Computed values

The recoil ejection of Si from the surface of bare 4H-SiC(11-20) (kick along the outward normal to the Si atom, which has 3 Si-C bonds to the surface and lies 0.23 Å below the highest atom, 1.07 nm² cell at 0 K, one trajectory after a recoil of 14.0 eV) was studied in r2SCAN molecular dynamics, where its force pulling the Si atom back toward the surface at 54.75 fs equals 1.80 eV/Å, its force pulling the Si atom back toward the surface at 69.74 fs equals 0.79 eV/Å and its force pulling the Si atom back toward the surface at 90.53 fs equals 0.31 eV/Å.